DFT results

formula & case & method & remark & isotropic ⁷⁵As hyperfine coupling a [MHz] & axial ⁷⁵As hyperfine coupling b (A∥ = a + 2b) [MHz] \\
\hline
gallium monoarsenide & missing Ga atom, charge 0, spin 3/2, about C3v symmetry, nucleus: As with 4 Ga at 2.45 to 2.47 Å, 6.9 Å from the atom with the most spin, mean of 6 alike & DD-PBE0 on HSE06 geometries & the isotropic part lacks core polarization & 3.67 & 5.87 \\